{"compound": "vacuum-separated Hf0.5Zr0.5O2 (001) slab containing 2 cation planes and constructed from the tetragonal structure (space group P42/nmc)", "system": "hkl relative to a 3.6 Å × 3.6 Å × 5.2 Å cell, alternating Hf and Zr cation planes, each surface covered with 2 H2O per 26 Å² cell", "method": "r2SCAN+rVV10", "remark": "not checked against measurements; it may have no barrier to the lower form; sensitive to the arrangement of H; only metastable", "change from the bulk in the spacing between cation layers 1 and 2 (counted from the face with the higher vacuum level) [%]": -1.7}
{"compound": "Pca2_1 HfO2 (111) slab in vacuum (5 cation layers)", "system": "P ∥ c, 3 HCl(ads) per face, 45 Å² cell", "method": "r2SCAN+rVV10", "remark": "not checked against measurements", "change from the bulk in the spacing between cation layers 1 and 2 (counted from the polarization's positive face) [%]": -0.1, "change from the bulk in the spacing between cation layers 2 and 3 (counted from the polarization's positive face) [%]": 0.9}
{"compound": "substrate-free SnO2 film (tetragonal rutile, P42/mnm) with (110) orientation and 4 layers of cations", "system": "2×1 supercell, 2 HF adsorbed on each surface per 43 Å² cell", "method": "r2SCAN+rVV10", "remark": "not checked against measurements", "change from the bulk in the spacing between cation layers 1 and 2 (counted from the surface, mean of both faces) [%]": -0.2, "change from the bulk in the spacing between cation layers 2 and 3 (counted from the surface, mean of both faces) [%]": 0.0}